Cs$_2$FeAlO$_4$ (space group F-43m, cubic)
functional: r²SCAN+U
enthalpy of formation: -2.27 eV/atom

NiHf(BO$_3$)$_2$ (space group R-3, rhombohedral)
functional: r²SCAN+U
max. atomic moment: 1.74 Bohr magnetons
volume magnetization μ$_{0M}$: 0.00 T
energetic preference for ferromagnetism over the lowest-lying alternative ordering: -1 meV per magnetic atom

Sr$_2$Nb$_2$SiO$_7$ (space group Pca2$_1$, orthorhombic)
functional: DFT (r2SCAN)
bulk modulus B: 112 GPa

alpha-LiAlO$_2$
functional: hybrid DFT (HSE06)
calculated E$_g$^dir: 8.56 eV

Ti$_3$C$_2$O$_2$ (space group R-3m, rhombohedral), (0001) facet, slab: large
functional: BEEF-vdW, on RPBE's structures
adsorption energy ΔE_H calculated with the BEEF-vdW functional: -0.19 eV

4H-Si (space group P63/mmc)
functional: DFT (r2SCAN)
mean specific surface energy of the Wulff polyhedron: 1.56 J m⁻²
fraction of the Wulff shape covered by the predominant {hkl} family: 47 %
particle flatness (Wulff model): 1
elongation of the equilibrium crystal shape: 1.11
Wadell sphericity of the Wulff polyhedron: 0.97
E$_f$ of a 5 nm nanoparticle: 0.246 eV/atom
experiment: Si (Fd-3m): surface energy = 1.23 J/m² ({111} implied)

Cs$_2$HfI$_4$Cl$_2$ (space group C2/m, monoclinic)
functional: r²SCAN+rVV10
modulus of rigidity: 7 GPa
Young's modulus (Y): 17 GPa

TiMoRe$_2$ (space group Fm-3m, cubic)
functional: DFT (r2SCAN)
mean atomic volume: 15.1 Å^3/atom

CoTe (space group P4/nmm)
functional: r²SCAN+rVV10
enthalpy of formation: 0.01 eV/atom
experiment: CoTe (NiAs type, P63/mmc): formation enthalpy = -37.6 kJ/mol, or -0.195 eV/atom (298 K)

Sc$_8$HTe$_{12}$ (space group Amm2, orthorhombic), without spin polarization
functional: r²SCAN+rVV10
enthalpy of formation: -1.29 eV/atom

Ac3BC2N (space group Cmcm), (130) surface
functional: DFT (r2SCAN)
work function Φ: 2.45 eV

Na2TlInS4 (space group P2/m)
functional: hybrid DFT (HSE06)
calculated E$_{gap}$: 1.52 eV